{"compound": "Na2PdP2O7", "space_group": "Imm2", "method": "the Bethe-Salpeter equation (on r²SCAN's bands)", "lowest singlet exciton binding energy from the Bethe–Salpeter equation [eV]": 2.690, "E(first non-dark singlet) − E(S1) [meV]": 252, "singlet–triplet energy gap ΔEST [meV]": 570.4}
{"compound": "PbBa2O3", "space_group": "C2", "method": "the Bethe-Salpeter equation (on r²SCAN's bands)", "lowest singlet exciton binding energy from the Bethe–Salpeter equation [eV]": 0.411, "first bright exciton energy above S1 [meV]": 0.000, "total oscillator strength of the lowest bright exciton [per nm³]": 0.99, "lowest bright exciton oscillator strength for optimally polarised light [per nm³]": 3.0}
{"compound": "CsClF2", "space_group": "P4/mmm", "method": "the Bethe-Salpeter equation (on r²SCAN's bands)", "lowest singlet exciton binding energy from the Bethe–Salpeter equation [eV]": 3.659, "first bright exciton energy above S1 [meV]": 2627, "E(first non-dark singlet) − E(S1) [meV]": 2627, "total oscillator strength of the lowest bright exciton [per nm³]": 0.20, "lowest bright exciton oscillator strength for optimally polarised light [per nm³]": 0.3, "singlet–triplet energy gap ΔEST [meV]": 950.8}
{"compound": "fergusonite lutetium niobate", "space_group": "C2/c", "system": "gap: HSE06", "method": "the Bethe-Salpeter equation (on r²SCAN's bands)", "lowest singlet exciton binding energy from the Bethe–Salpeter equation [eV]": 1.014, "first bright exciton energy above S1 [meV]": 485, "total oscillator strength of the lowest bright exciton [per nm³]": 0.25, "lowest bright exciton oscillator strength for optimally polarised light [per nm³]": 0.8, "singlet–triplet energy gap ΔEST [meV]": 140.4}
{"compound": "antiperovskite Na3HTe", "method": "the Bethe-Salpeter equation (on r²SCAN's bands)", "lowest singlet exciton binding energy from the Bethe–Salpeter equation [eV]": 0.375, "first bright exciton energy above S1 [meV]": 0.000, "total oscillator strength of the lowest bright exciton [per nm³]": 12.65, "lowest bright exciton oscillator strength for optimally polarised light [per nm³]": 12.7, "singlet–triplet energy gap ΔEST [meV]": 171.3}
{"compound": "OsMg2H6", "space_group": "Fm-3m", "method": "the Bethe-Salpeter equation (on r²SCAN's bands)", "lowest singlet exciton binding energy from the Bethe–Salpeter equation [eV]": 0.623}
{"compound": "barium disulfide", "space_group": "C2/c", "method": "the Bethe-Salpeter equation (on r²SCAN's bands)", "lowest singlet exciton binding energy from the Bethe–Salpeter equation [eV]": 0.500, "first bright exciton energy above S1 [meV]": 0.000, "E(first non-dark singlet) − E(S1) [meV]": 0.000, "total oscillator strength of the lowest bright exciton [per nm³]": 0.16, "lowest bright exciton oscillator strength for optimally polarised light [per nm³]": 0.5, "singlet–triplet energy gap ΔEST [meV]": 479.5}
{"compound": "ZnSe2O4", "space_group": "P21/c", "system": "gap: G0W0", "method": "the Bethe-Salpeter equation (on r²SCAN's bands)", "lowest singlet exciton binding energy from the Bethe–Salpeter equation [eV]": 0.436, "E(first non-dark singlet) − E(S1) [meV]": 0.000, "singlet–triplet energy gap ΔEST [meV]": 751.0}
{"compound": "gallium β-alumina (Al11GaO17)", "system": "gap: G0W0", "method": "the Bethe-Salpeter equation (on r²SCAN's bands)", "lowest singlet exciton binding energy from the Bethe–Salpeter equation [eV]": 1.296, "E(first non-dark singlet) − E(S1) [meV]": 0.000, "singlet–triplet energy gap ΔEST [meV]": 1579.7}
{"compound": "P4O6S4", "space_group": "I-4c2", "system": "gap: G0W0", "method": "the Bethe-Salpeter equation (on r²SCAN's bands)", "lowest singlet exciton binding energy from the Bethe–Salpeter equation [eV]": 1.335, "E(first non-dark singlet) − E(S1) [meV]": 111, "singlet–triplet energy gap ΔEST [meV]": 542.2}
{"compound": "Al2GaLi3O6", "space_group": "C2/m", "system": "gap: G0W0", "method": "the Bethe-Salpeter equation (on r²SCAN's bands)", "lowest singlet exciton binding energy from the Bethe–Salpeter equation [eV]": 0.712, "first bright exciton energy above S1 [meV]": 0.000, "E(first non-dark singlet) − E(S1) [meV]": 0.000, "total oscillator strength of the lowest bright exciton [per nm³]": 1.46, "lowest bright exciton oscillator strength for optimally polarised light [per nm³]": 4.4, "singlet–triplet energy gap ΔEST [meV]": 364.3}
{"compound": "Sr3O2CN2", "space_group": "P-3m1", "method": "the Bethe-Salpeter equation (on r²SCAN's bands)", "lowest singlet exciton binding energy from the Bethe–Salpeter equation [eV]": 0.739}